Computed values

formula, space group, functional, remark, hole mass (harmonic mean over directions) [m_e]
TiSn2Pt2S10, P3m1, r2SCAN+rVV10, doubtful: the gap is so narrow that the bands may be inverted, 1.527